First-principles data

Calculations on the etch step (*O)3Si(OH) + SF4(g) → (*O)3SiF + SF3(OH)(g) (SF4 replacing OH) on amorphous SiO2 with 4.1 OH per nm² (at a site where one Si atom starts bonded to O at 1.59, O at 1.61, O at 1.64, O at 1.65 Å, 1.45 nm² cell) with HSE06-D3(BJ)//r2SCAN+rVV10 (remark: not checked against measurements; a better way to the gas may need less; one patch of a glass that a learned potential made; one site of one small amorphous model; the surface is metastable, as it has a lower form) yield an energy of the desorbed gaseous product relative to its adsorbed state of 0.23 eV.
With r2SCAN+rVV10, we obtain for the etch step (*Si)2(*SiF)Si• + Br2(g) → (*Si)2(*SiF)SiBr + Br(g) (the dangling bond taking Br from Br2) on silicon (100) surface in the 2×1 reconstruction with one fluorine atom at each end of every dimer (1.18 nm² surface cell) (remark: not checked against measurements; other bonds change too) an energy required to desorb the volatile reaction product of 1.76 eV.